According to r²SCAN on HSE06 geometries, a defect pair of an aluminum-for-boron substitution and antisite nitrogen on the boron sublattice in h-boron nitride (at the measured lattice, charge -1, spin 1/2, about C1 symmetry, nucleus: N with 2 B at 1.41 Å and 1 Al at 1.80 Å, 3.4 Å from the atom with the most spin) (remark: this charge is never the stable one; a lower, rearranged state exists) has a quadrupole coupling eQVzz/h of ¹⁴N of -2.61 MHz and a net spin on the atom (in its Voronoi cell) of 0.050 electrons.
According to r²SCAN on HSE06 geometries, a mercury-for-silicon substitution in beta-silicon nitride (charge -1, spin 1/2, about Cs symmetry, nucleus: N with 3 Si at 1.73 to 1.74 Å, 2.58 Å from the atom with the most spin) has a quadrupole coupling eQVzz/h of ¹⁴N of -1.79 MHz and a net spin on the atom (in its Voronoi cell) of 0.081 electrons.
According to r²SCAN on HSE06 geometries, N on O's site next to a vacancy of O in cubic Y2O3 (space group Ia-3) (charge +2, spin 1/2, about C1 symmetry, nucleus: N with 4 Y at 2.21 to 2.89 Å, part of the defect and with the most spin) has a quadrupole coupling eQVzz/h of ¹⁴N of 5.96 MHz and a net spin on the atom (in its Voronoi cell) of 0.853 electrons.
At the HSE06 level, a defect pair of a hafnium-for-aluminum substitution and a zinc-for-aluminum substitution in wurtzite aluminum nitride (space group #186) (charge -1, spin 1/2, about Cs symmetry, nucleus: N with 3 Al at 1.87 to 1.89 Å and 1 Hf at 2.13 Å, 2.13 Å from the atom with the most spin) shows a quadrupole coupling eQVzz/h of ¹⁴N of 0.59 MHz, a field-gradient asymmetry η of 0.60, a net spin on the atom (in its Voronoi cell) of 0.052 electrons, a net s spin on the atom (in its PAW sphere) of 0.002 electrons and a net p spin on the atom (in its PAW sphere) of 0.009 electrons.